Computed values

AlMe2Cl adsorbed on α-cristobalite SiO2(101) with 4.9 Si-CH3 per nm², coverage 0.61 per nm², intact / r²SCAN+rVV10 / distortion energy of the surface on adsorption 0.59 eV / adsorbate distortion energy 0.43 eV / interaction energy between the deformed adsorbate and the deformed surface -1.47 eV / non-local van der Waals contribution to the adsorption energy -0.41 eV